DFT results

We ran PET-OMAD-S (machine-learned potential) on Al10NbW (space group R-3, No. 148) and found that its bulk modulus B0 is 118 GPa. We ran r2SCAN on CLi6S (space group P-6m2, No. 187) and found that its lattice parameter along the a axis is 3.956 Å, its volumetric mass density is 1.471 g/cm³ and its average distance from each atom to its closest neighbor is 2.147 Å.